First-principles data

MS-B86bl predicts that a neutral vacancy on the sulfur sublattice in tetragonal Na6S2O9 (space group I4/mmm, No. 139) (calculated in a cell of 34 atoms) has a net magnetic moment of the simulation cell (spin only) of 6 μB and a largest atomic spin magnetic moment of 1.259 μB.
DFT-HSE06 gives a bismuth-for-indium substitution in cubic Co3InN (space group Pm-3m, No. 221) (1 out of 7) (remark: doubtful: the cells may be in different spin or electronic states, so their differences needn't come from the stated change) a net magnetic moment of the simulation cell (spin only) of 23.15 μB and a largest atomic spin magnetic moment of 1.345 μB.
r2SCAN+rVV10 predicts that a zinc-for-tungsten substitution in 2H-tungsten(IV) telluride (1 out of 8) (remark: doubtful) has a net magnetic moment of the simulation cell (spin only) of 2 μB.
DFT-r2SCAN gives a neutral vacancy on the boron sublattice in orthorhombic KB2TaO6 (space group Pmn21, No. 31) (calculated in a cell of 40 atoms) a net magnetic moment of the simulation cell (spin only) of 1 μB and a largest atomic spin magnetic moment of 0.420 μB.
DFT-PBEsol predicts that a neutral Ge-on-Br antisite (5-fold site) in Ba4GeBr4 (space group C2/m) (27-atom cell) (remark: doubtful: the moment doesn't fit the electron count, so bands are partly filled on this k-mesh) has a net magnetic moment of the simulation cell (spin only) of 1.998 μB and a largest atomic spin magnetic moment of 0.733 μB.
DFT-PBEsol predicts that a selenium-for-bromine substitution in anti-K2NiF4-type K4OBr2 (1 out of 10) has a net magnetic moment of the simulation cell (spin only) of 1 μB and a largest atomic spin magnetic moment of 0.199 μB.
r2SCAN+rVV10 predicts that Nb substituting for Ge in post-perovskite MgGeO3 (space group Cmcm) (1 in 6) has a net magnetic moment of the simulation cell (spin only) of 1 μB and a largest atomic spin magnetic moment of 0.494 μB.
r2SCAN+rVV10 gives a magnesium-for-sodium substitution (site 1 of 2) in monoclinic Na2InRhO4 (space group P2/m, No. 10) (1 out of 8) a net magnetic moment of the simulation cell (spin only) of 1 μB and a largest atomic spin magnetic moment of 0.718 μB.